{"compound": "LaNi4Ga8", "space_group": "I4/mmm", "method": "DFT-r2SCAN", "mean Bader basin volume V_Bader of La [Å^3]": 19.9, "mean Bader basin volume V_Bader of Ni [Å^3]": 13.2, "mean Bader basin volume V_Bader of Ga [Å^3]": 14.8}
{"compound": "Au2Cu8Si", "space_group": "C2/m, No. 12", "method": "DFT-r2SCAN", "calculated Eg^SOC [eV]": 0.00}
{"compound": "CaMgPBr", "space_group": "R-3m", "method": "DFT-HSE06", "calculated direct gap Eg^dir [eV]": 3.44, "calculated Eg^SOC [eV]": 2.76}
{"compound": "Zn2ScY2", "space_group": "Immm, No. 71", "method": "DFT-r2SCAN", "reflectance at a wavelength of 450 nm [%]": 44, "reflectance at a wavelength of 550 nm [%]": 47, "reflectance at a wavelength of 633 nm [%]": 52, "reflectance at a wavelength of 650 nm [%]": 52}
{"compound": "Rh2PtZn", "space_group": "C2/m", "method": "DFT-r2SCAN", "density of states at the Fermi energy including spin-orbit interaction [per eV per atom]": 0.86, "cohesive energy Ec including the spin-orbit interaction [eV/atom]": 4.51}
{"compound": "Ca2Pd4GeSi", "space_group": "P-3m1", "method": "DFT-r2SCAN", "number of 4d electrons per palladium atom in filled states": 9.4, "occupied Pd 4d band center relative to the Fermi level [eV]": -3.40, "number of 4s electrons per germanium atom in filled states": 1.5, "occupied Ge 4s band center relative to the Fermi level [eV]": -9.04, "number of 4p electrons per germanium atom in filled states": 3.1, "occupied Ge 4p band center relative to the Fermi level [eV]": -3.31}
{"compound": "MnCo2PtN", "space_group": "P4/mmm", "method": "DFT-r2SCAN", "Js [T]": 1.51, "Fermi-level spin polarization [%]": -55}
{"compound": "FeNbHfSi2", "space_group": "C2/m, No. 12", "method": "DFT-r2SCAN", "B0 [GPa]": 172}
{"compound": "CoSbO2Br", "space_group": "P21/m, No. 11", "method": "r2SCAN+U+rVV10", "energy separation to the next valence band of the same spin [eV]": 0.77}
{"compound": "Fe5Te6O18Cl2", "space_group": "P1, No. 1", "method": "r2SCAN+U+rVV10", "atomic volume [Å^3/atom]": 14.0}
{"compound": "Fe4MnHf", "space_group": "F-43m, No. 216", "method": "DFT-r2SCAN", "logarithmic volume derivative of the magnetic moment": 1.30, "bulk modulus [GPa]": 132}
{"compound": "AlAgLa2", "space_group": "P4/mmm, No. 123", "method": "DFT-r2SCAN", "number of 3p electrons per aluminum atom in filled states": 1.9, "occupied Al 3p band center relative to the Fermi level [eV]": -1.38}
{"compound": "Al3Mg9La", "space_group": "C2/m, No. 12", "method": "DFT-r2SCAN", "stiffness matrix element C46 [GPa]": -0.6}
{"compound": "Ca3Cr2O8", "space_group": "C2", "method": "r2SCAN+U shifted to the HSE06 gap", "long-wavelength index of refraction": 2.09, "high-frequency relative permittivity": 4.38, "n(589 nm)": 2.34, "long-wavelength Δn": 0.095, "589 nm birefringence": 0.217, "direct optical absorption onset E_onset at 1 μm⁻¹ [eV]": 2.33}
{"compound": "CrK2As2", "space_group": "Ibam, No. 72", "method": "r2SCAN+rVV10", "atomic volume [Å^3/atom]": 29.5}
{"compound": "Zr2AsSe2", "space_group": "R-3m, No. 166", "method": "r2SCAN+rVV10", "formation energy from the elements [eV/atom]": -1.46}
{"compound": "ScZrIr", "space_group": "Pnma", "method": "DFT-r2SCAN", "remark": "metallic, and in good metals electrons carry most of the heat", "K/G": 3.43, "longitudinal wave speed cL [km/s]": 4.33, "vt [km/s]": 1.98, "average sound velocity [km/s]": 2.23, "Debye temperature θD [K]": 244, "minimum lattice thermal conductivity κ_min [W/m-K]": 0.62}
{"compound": "CrZnCs2S4", "space_group": "Fddd, No. 70", "method": "DFT-HSE06", "calculated band gap Eg [eV]": 2.43}
{"compound": "HfGa2Sr3O8", "space_group": "P-3m1, No. 164", "method": "DFT-r2SCAN", "absolute value of eQV_zz/h at the hafnium nucleus [MHz]": 720, "highest nuclear quadrupole resonance frequency of hafnium [MHz]": 154}
{"compound": "FeLaBaO4", "space_group": "I4mm, No. 107", "method": "r2SCAN+U", "G [GPa]": 61.1, "E-modulus [GPa]": 156, "Poisson coefficient": 0.27, "volumetric mass density [g cm⁻³]": 6.50, "bulk modulus [GPa]": 112, "Ranganathan–Ostoja-Starzewski anisotropy index": 0.30}
{"compound": "Fr2HgF6", "space_group": "Fm-3m", "method": "r2SCAN shifted to the HSE06 gap", "long-wavelength index of refraction": 1.71, "high-frequency relative permittivity": 2.92, "n(589 nm)": 1.79, "direct optical absorption onset E_onset at 1 μm⁻¹ [eV]": 2.66, "calculated E_onset − Eg [eV]": 0.08, "direct optical absorption onset E_onset at 10 μm⁻¹ [eV]": 3.68}
{"compound": "Ba2Pd6SbP", "space_group": "R-3m", "method": "DFT-r2SCAN", "400–700 nm absorption cross section per volume of a sphere in water in the small-particle limit [μm²/μm³]": 21, "700–1350 nm absorption cross section per volume of a sphere in water in the small-particle limit [μm²/μm³]": 7.1}
{"compound": "Sr3K2Br8", "space_group": "C2/m, No. 12", "method": "r2SCAN + spin-orbit coupling", "hole-band spin splitting [meV]": 0.00, "valence-band spin-splitting strength αv [eV Å]": 0.00, "conduction band spin-splitting energy [meV]": 0.00, "spin-splitting parameter α of the conduction band [eV Å]": 0.00}
{"compound": "In3Mg", "space_group": "P4/mmm, No. 123", "method": "DFT-r2SCAN", "Fermi-level DOS projected onto In 5s orbitals (per eV per In atom)": 0.15, "Fermi-level DOS projected onto In 5p orbitals (per eV per In atom)": 0.35}